DFT results

We ran GGA-PBEsol on Pca2₁ HfO₂ with Al on 3.12% and V on 3.12% of the cation sites (σ = 0, Hf₃₀AlVO₆₄ SQS (one configuration), monodomain, direction 1 = longest axis, direction 3 = +P defined from the fluorite structure) (remark: not checked against measurements) and found that its elastic constant C44 is 79 GPa, its elastic constant C55 is 77 GPa and its elastic constant C66 is 113 GPa.